DFT results

monoclinic O2Zr (P21/c), pair made of a substitutional calcium impurity at the zirconium site and a substitutional nitrogen impurity at the oxygen site by DFT-HSE06 (remark: the host may rearrange around Ca_Zr–N_O(0)) → pair binding energy (positive means attraction) for (Ca_Zr–N_O)^× from Ca_Zr′′ + N_O^•• 1.26 eV
rhombohedral AlLaO3 (R-3c), pair made of a substitutional hafnium impurity at the aluminum site and a substitutional strontium impurity at the lanthanum site by PBE0 → pair binding energy (positive means attraction) for (Hf_Al–Sr_La)^•• from Hf_Al^• + Sr_La^• 0.05 eV, pair binding energy (positive means attraction) for (Hf_Al–Sr_La)^• from Hf_Al^• + Sr_La^× 0.12 eV, pair binding energy (positive means attraction) for (Hf_Al–Sr_La)^× from Hf_Al^• + Sr_La′ 0.24 eV